PET-OMAD-S (machine-learned potential) run on TiSe2, sheet finished: mean 2D Young's modulus = 53.56 N/m
PBEsol run on Mg4CuGaO6 in P2/m finished: Hill shear modulus = 83.96 GPa, Hill Young's modulus EH = 211.3 GPa, Hill-averaged Poisson ratio = 0.258, speed of sound (longitudinal, polycrystalline) = 7.397 km/s, polycrystalline shear wave velocity = 4.222 km/s
PBE+D2 run on TiN, on the lattice of ZrN (remark: without LO-TO splitting) finished: top zone-centre optical mode = 235 cm⁻¹
PBEsol+D3 run on CaZn2As2 in P-3m1 finished: computed minimum direct band gap = 0.630 eV
AM05 run on ZrS2 in I41/amd (remark: doubtful: it includes the strain energy of another functional's geometry) finished: total-energy difference E − E_P42/nmc = -98.80 meV atom⁻¹
PET-OMat-S (machine-learned potential) run on ZrTi4N5 in R-3m, +1% uniaxial strain along [0001] finished: strain energy per atom = 1.040 meV atom⁻¹, σ_uniaxial (tensile > 0) = 3.311 GPa
GFN1-xTB (tight binding) run on CoNiSi2 in Pmn21, -0.5% biaxial strain in the (100) plane finished: strain energy per atom = 0.452 meV atom⁻¹, mean in-plane stress σ∥ (positive = tensile) = -0.814 GPa
rev-vdW-DF2 run on Pb2SbTaO6 in Pmm2 finished: mass per unit volume = 8.297 g cm⁻³, mean nearest-neighbour distance = 2.068 Å, lattice parameter a = 3.961 Å, b lattice parameter = 8.037 Å, c lattice constant = 5.112 Å, mean distance between the antimony site and the 5 closest atoms = 2.217 Å
WC run on Ba2SnTiO6 in P4/mmm, -3% biaxial strain in the (001) plane finished: computed bandgap = 1.83 eV
PET-MAD-S 1.6 (machine-learned potential) run on PF4I in P4/nmm finished: E_f = -2.07 eV/atom
PBE run on In6TeS2Se3, two-dimensional (2D) nanosheet, -1.2% biaxial strain in its plane (remark: doubtful) finished: VBM depth below vacuum = 5.93 eV
vdW-DF-C09 run on TiSi2O6 in C222, at 4 GPa finished: volume = 15.1 Å³/atom
SevenNet-0 (machine-learned potential) run on Zr4CP4 in I4/mmm (remark: without LO-TO splitting) finished: top zone-centre optical mode = 364 cm⁻¹
rSCAN run on SnReS2Se2 in P3m1 (remark: doubtful: it includes the strain energy of another functional's geometry) finished: E_f = -0.14 eV/atom
PET-OMat-S (machine-learned potential) run on Si5Ge2Sn3 in Cm finished: volume = 25.1 Å³/atom
LDA run on TiTa2NbC4 in Cmmm finished: lattice parameter a = 6.208 Å, b lattice parameter = 8.783 Å, c lattice constant = 3.104 Å, mass per unit volume = 10.81 g cm⁻³, mean nearest-neighbour distance = 2.183 Å, min. Ti–1NN distance = 2.171 Å